First-principles data

| Compound | Symmetry | Case | Functional | Orientationally averaged κ_ph at T = 200 K from the BTE with MLIP force constants [W/(m K)] | Maximum directional lattice thermal conductivity κ_lat at T = 200 K (BTE with MLIP force constants) [W/(m K)] | κ_L along the lowest-κ direction at 200 K (MLIP, BTE) [W/(m K)] | Ratio of maximum to minimum directional lattice thermal conductivity at 200 K from the Boltzmann transport equation with a machine learning interatomic potential | Mean phonon thermal conductivity κ_ph at 200 K for isotopically pure material (Boltzmann transport, machine-learned force field) [W/(m K)] | Average fractional linewidth Γ/ω at T = 200 K from the phonon BTE with an ML potential [%] |
|---|---|---|---|---|---|---|---|---|---|
| ordered Rb₀.₅Na₀.₅I | R3̄m | temperature: 200 | Boltzmann equation in PET-MAD, on a structure that the potential relaxed and DFT didn't | 0.95 | 1.39 | 0.73 | 1.91 | 0.95 | 6.7 |